Simulation summary

At the ωB97M-V/SMD//B3LYP-D4 with no outer waters level, the aqueous [WO(O₂)₂(H₂O)₂] complex (distorted pentagonal bipyramidal, singlet, ligand bound by 4 O; ligand, in any protonation state: peroxide) shows a lowest Wiberg bond order from W to the ligand's O of 0.68, a highest Wiberg bond order from W to the ligand's O of 0.75, a Wiberg bond order from W to oxo of 1.79, a lowest Wiberg bond order from W to water of 0.21 and a highest Wiberg bond order from W to water of 0.35.